Computed values

ωB97X-D3(BJ) run on gaseous HCN, name: hydrogen cyanide finished: net Hirshfeld charge on the CH fragment = 0.21 e, Hirshfeld charge of the nitrogen atom = -0.21 e